PBE+U gives a neutral native Mn interstitial (Mn_i) in manganese(II) sulfide [R-3m] (supercell of 28 atoms) a total spin magnetic moment of the cell of 2.999 Bohr magnetons and a largest local magnetic moment (spin contribution) of 4.442 Bohr magnetons.

GGA-PBEsol gives F substituting for O (5-fold site) in RbNaH2O2 [Pm] (under +1% of biaxial strain in the (001) plane (on the ordered crystal's own axes), 25% F) (remark: doubtful: the moment doesn't fit the electron count, so bands are partly filled on this k-mesh) a total spin magnetic moment of the cell of 0.804 Bohr magnetons and a largest local magnetic moment (spin contribution) of 0.049 Bohr magnetons.

r²SCAN gives Si substituting for As in RbKAs2F12 [P-1] (1 in 4) a total spin magnetic moment of the cell of 1 Bohr magnetons and a largest local magnetic moment (spin contribution) of 0.157 Bohr magnetons.

GGA-PBE predicts that a neutral Mg vacancy (V_Mg) (site 2 of 2) in Mg2GeSiN4 [Pc] (supercell of 32 atoms) has a total spin magnetic moment of the cell of 2 Bohr magnetons and a largest local magnetic moment (spin contribution) of 0.333 Bohr magnetons.

r²SCAN gives a neutral Ga vacancy (V_Ga) in AlGa2N3 [Imm2] (supercell of 30 atoms) a total spin magnetic moment of the cell of 3 Bohr magnetons and a largest local magnetic moment (spin contribution) of 0.511 Bohr magnetons.

r²SCAN gives a neutral Sc vacancy (V_Sc) (site 1 of 2) in Sc2InGaO6 [R3] (supercell of 40 atoms) a total spin magnetic moment of the cell of 3 Bohr magnetons and a largest local magnetic moment (spin contribution) of 0.581 Bohr magnetons.

PBE+D3(BJ) predicts that Sb substituting for Se (site 1 of 4) in Cd3Se2Te [P3m1] (25% Sb) (remark: doubtful) has a total spin magnetic moment of the cell of 0.168 Bohr magnetons and a largest local magnetic moment (spin contribution) of 0.135 Bohr magnetons.

PBE+D3(BJ) predicts that N substituting for O in wurtzite ZnO [P63mc] (1 in 18) has a total spin magnetic moment of the cell of 0.998 Bohr magnetons and a largest local magnetic moment (spin contribution) of 0.426 Bohr magnetons.

SCAN predicts that a neutral Si vacancy (V_Si) in Ge3Si3N8 [R3] (supercell of 28 atoms) has a total spin magnetic moment of the cell of 4 Bohr magnetons and a largest local magnetic moment (spin contribution) of 0.567 Bohr magnetons.

GGA-PBEsol predicts that a neutral Al vacancy in AlSb [I-4m2] (under +1.6% of biaxial strain in the (001) plane, 54-atom cell) (remark: doubtful: the moment doesn't fit the electron count, so bands are partly filled on this k-mesh) has a total spin magnetic moment of the cell of 0.741 Bohr magnetons and a largest local magnetic moment (spin contribution) of 0.045 Bohr magnetons.

GGA-PBE gives a neutral As vacancy (site 2 of 4) in GaAl5As6 [Pmm2] (24-atom cell) (remark: doubtful) a total spin magnetic moment of the cell of 0.224 Bohr magnetons and a largest local magnetic moment (spin contribution) of 0.025 Bohr magnetons.

GGA-PBEsol gives Ag substituting for Zn (site 2 of 5) in CdZn5O6 [P3m1] (1 in 20) (remark: doubtful) a total spin magnetic moment of the cell of 0.368 Bohr magnetons and a largest local magnetic moment (spin contribution) of 0.130 Bohr magnetons.

r2SCAN+D3(BJ) predicts that a neutral Cd vacancy (V_Cd) in cadmium chloride [R-3m] (supercell of 48 atoms) has a total spin magnetic moment of the cell of 2 Bohr magnetons and a largest local magnetic moment (spin contribution) of 0.213 Bohr magnetons.

HSE predicts that a Mn-on-Cd substitution (Mn_Cd) in cubic cadmium telluride (1 out of 16) (remark: doubtful) has a total spin magnetic moment of the cell of 5 Bohr magnetons.

GGA-PBE gives a neutral As vacancy in LiCrAsBr [P3m1] (36-atom cell) a total spin magnetic moment of the cell of 30 Bohr magnetons and a largest local magnetic moment (spin contribution) of 3.338 Bohr magnetons.

GGA-PBEsol gives neutral antisite Ga on the As sublattice (Ga_As) (site 3 of 3) in Ga2Al2PAs3 [P1] (supercell of 32 atoms) (remark: doubtful) a total spin magnetic moment of the cell of 0.076 Bohr magnetons.